{"compound": "Ba5Ta2Nb2O15", "space_group": "#164", "method": "SevenNet-l3i5+D3(BJ) (machine-learned potential)", "elastic constant C44 [GPa]": 46.77}
{"compound": "SnGe2SeTe2", "space_group": "#156", "method": "PET-OMAD-S (machine-learned potential)", "elastic constant C44 [GPa]": 35.75, "Poisson's ratio (Hill average)": 0.235, "longitudinal speed of sound in a polycrystal [km/s]": 3.416, "transverse speed of sound in a polycrystal [km/s]": 2.011, "elastic Debye temperature [K]": 223.2}
{"compound": "ZnAlInSe4", "space_group": "#82", "method": "PET-OMat-S+D3(BJ) (machine-learned potential)", "elastic constant C44 [GPa]": 29.55, "highest zone-centre vibration of the computed cell [cm⁻¹]": 362.2, "energy of mixing from ZnIn2Se4 and ZnAl2Se4 in the I-4 structure [meV/atom]": -0.774, "Poisson's ratio (Hill average)": 0.263, "longitudinal speed of sound in a polycrystal [km/s]": 3.724, "transverse speed of sound in a polycrystal [km/s]": 2.112}
{"compound": "Sc2InAl3N6", "space_group": "#156", "method": "MACE-MPA-0 (machine-learned potential)", "elastic constant C44 [GPa]": 4.71, "highest zone-centre vibration of the computed cell [cm⁻¹]": 749.3, "energy of mixing from InAlN2 and ScAlN2 in the P3m1 structure [meV/atom]": 5.489}
{"compound": "VSiC2", "space_group": "P3m1", "method": "SevenNet-0 (machine-learned potential)", "elastic constant C44 [GPa]": 40.39, "Poisson's ratio (Hill average)": 0.373}
{"compound": "ordered In0.5Ga0.5ScO3", "space_group": "#146", "method": "MACE-MPA-0 (machine-learned potential)", "elastic constant C44 [GPa]": 70.76, "highest zone-centre vibration of the computed cell [cm⁻¹]": 617.2, "energy of mixing from InGa3O6 and InSc3O6 in the R3 structure [meV/atom]": 20.84, "Poisson's ratio (Hill average)": 0.309, "longitudinal speed of sound in a polycrystal [km/s]": 7.109, "transverse speed of sound in a polycrystal [km/s]": 3.734}
{"compound": "TaNbVN3", "space_group": "#156", "method": "PET-OMAD-S (machine-learned potential)", "elastic constant C44 [GPa]": 194.5}
{"compound": "Hf3CN2", "space_group": "#164", "method": "PET-OMAD-S (machine-learned potential)", "elastic constant C44 [GPa]": 193.8}